First-principles data

RPBE//r²SCAN+rVV10 predicts that the reaction Al* + 3 F* + 2 HI(g) → Al vacancy + AlFI2(g) + 2 HF(g) at a top Al atom (originally bonded to 5 F) on AlF3 in amorphous form (cell area 1.39 nm²) (remark: r2SCAN+rVV10 missed its lab check on which materials etch; one site of one small amorphous model) has an energy of the overall reaction per atom removed of 2.98 eV.